Task: estimate the GGA-PBE result for Zn4GeSiO8 in I-4.
Answer: incompressibility 123 GPa

Task: estimate the GGA-PBEsol result for ZrTiO4 in Cmmm (+2% uniaxial strain along [100]).
Answer: cell length a 6.765 Å, b-axis length 6.708 Å, cell length c 3.078 Å, density 4.828 g/cm³, nearest-neighbor distance averaged over all atoms 1.999 Å and shortest center-to-vertex distance in the Zr coordination polyhedron 2.076 Å
As measured, unstrained ZrTiO4 (orthorhombic, Pbcn) has a density of 5.15 g/cm³ (theoretical density from unit cell).

Task: estimate the vdW-DF result for AlNbO4 in P-4m2 (under 5 GPa) (remark: doubtful).
Answer: hole eff. mass (directional harmonic avg.) 1.675 m0

Task: estimate the GGA-PBE result for IrCuAl3 in P3m1.
Answer: mean density of states in a window of roughly ±0.2 eV centred on EF 0.199 states/eV per atom

Q: What does GGA-PBE give for ScGaN2 in P4/mmm (under 6 GPa)?
A: The V/N is 11 Å3/atom.

Task: estimate the PBE+U result for BaV6O16 in Amm2.
Answer: V/N 12 Å3/atom

Task: estimate the GFN1-xTB (tight binding) result for GaP (+2% strain along [110], no Poisson relaxation).
Answer: strain energy 3.483 meV atom⁻¹ and σ (uniaxial, tension positive) 2.417 GPa

Q: What does r2SCAN+rVV10 give for W2TiMoSe8 in Pmm2 (+2% (010) biaxial strain)?
A: The mean density of states in a window of roughly ±0.4 eV centred on EF is 0.252 states/eV per atom.

Task: estimate the r²SCAN result for Se in C2/m.
Answer: density 5.715 g/cm³, nearest-neighbor distance averaged over all atoms 2.640 Å, cell length a 6.956 Å, b-axis length 3.819 Å, cell length c 5.188 Å and lattice parameter β (conventional cell) 92.67 deg
Measurements on Se (gray, hexagonal, P3121) find a density of 4.809 g/cm³.

Task: estimate the WC result for HfNbTi2O8 in Cmm2 (+4.5% shear deformation between [100] and [001]).
Answer: calculated VBM–CBM gap 0.0 eV

Task: estimate the r²SCAN result for CdSc2O4 in Fd-3m (remark: doubtful).
Answer: hole eff. mass (directional harmonic avg.) 0.943 m0

Task: estimate the DFT-LDA result for Cs2AgAlBr6 in Fm-3m.
Answer: V/N 29 Å3/atom

Q: What does MS2 give for ScAlO3 in R3c?
A: The calculated VBM–CBM gap is 5.3 eV.

Q: What does rigid-ion Morse (force field) give for TiSiO4 in P2?
A: The lowest zone-centre optic mode frequency (negative when imaginary) is 32.23 cm⁻¹.

Q: What does B3LYP give for Sc3AlN4 in P-43m (-0.75% [110] uniaxial strain)?
A: The calculated direct band gap is 4.097 eV.

Q: What does GGA-PBEsol give for Bi3Sb in Pm (remark: without LO-TO splitting)?
A: The highest phonon wavenumber at q = 0 (without LO–TO splitting) is 118 cm⁻¹.